First-principles data

formula & symmetry & system & theory & remark & result & expt. \\
\hline
Ga2BAl3N6 & P31m & +2% biaxial strain in the (0001) plane & HSE06@PBE & - & calculated electronic band gap 4.3 eV & - \\
orthorhombic Ag2Co2AlGaO6 & Pmm2, #25 & +2.4% biaxial strain in (001), no Poisson relaxation & CHGNet 0.3.0 (machine-learned potential) & not the ground state; doubtful: it relaxed to a cell whose proportions differ from the given one's by over 8% & total energy per atom referenced to zero strain 10.30 meV/atom; avg. in-plane stress (+ = tension) 5.387 GPa & - \\
tetragonal ordered In0.5Al0.5Sb & P-4m2, #115 & at a pressure of 8 GPa & DFT-LDA & - & cell volume per atom 27 A^3/atom & - \\
cubic PtCoAl2 & Fm-3m, #225 & - & DFT-LDA & - & maximum site-projected spin moment 0.599 μ_B & - \\
monoclinic Mo3FeN4 & P2/m, #10 & - & DFT (PBEsol) & - & net magnetization 0.3 μB/atom & - \\
CuFeMn2O6 & R3 & - & DFT (PBE) & - & maximum site-projected spin moment 3.394 μ_B & - \\
CuAu-ordered GaAs0.5Sb0.5 & - & biaxially strained by -1.2% in the (001) plane & DFT (PBEsol) & - & calculated electronic band gap 0.0 eV & unstrained GaAs0.5Sb0.5 (alloy, F-43m): band gap = 0.81 eV \\
Mn2Pt3Ni3 & P4mm & - & DFT (PBEsol) & - & lattice constant a 3.755 angstrom; unit-cell parameter c 7.236 angstrom; mass density 14.18 g/cm^3; nearest-neighbor distance averaged over all atoms 2.537 angstrom & - \\
orthorhombic ordered Cd0.5Hg0.5Te & Pmc21, #26 & [100] axis strained uniaxially by +2.4% & Stillinger-Weber (force field) & - & cell volume per atom 34 A^3/atom & - \\
trigonal Cd3SnSe3Te & P3m1, #156 & - & PET-OMAD-S (machine-learned potential) & - & heat of formation -0.4 eV per atom & - \\
trigonal Al4TeSe2S & P31m, #157 & - & PBE+D3(BJ) & - & cell volume per atom 25 A^3/atom & - \\
YScAl2N4 & P2/m & -1.5% biaxial strain in the (001) plane & DFT-LDA & without LO-TO splitting & maximum zone-center phonon frequency (no LO-TO splitting) 712 cm-1 & - \\
VWSe4 & P-6m2 & - & PBE+D3(BJ) & - & mass density 7.809 g/cm^3; nearest-neighbor distance averaged over all atoms 2.507 angstrom; lattice constant a 3.284 angstrom; unit-cell parameter c 12.54 angstrom; average distance from the V site to its 6 nearest neighbors 2.480 angstrom & - \\
tetragonal Pb2HfTiO6 & P4/mmm, #123 & - & SevenNet-0 (machine-learned potential) & - & heat of formation -2.4 eV per atom & - \\
orthorhombic Ce4AuAgCu2 & Pmmm, #47 & - & PET-OMat-S (machine-learned potential) & - & Hill shear modulus 30.57 GPa; Hill-averaged Young's modulus 79.39 GPa & - \\
trigonal Ga2AlP3 & P3m1, #156 & biaxially strained by -1% in the (0001) plane & CHGNet 0.3.0 (machine-learned potential) & without LO-TO splitting & maximum zone-center phonon frequency (no LO-TO splitting) 272 cm-1 & - \\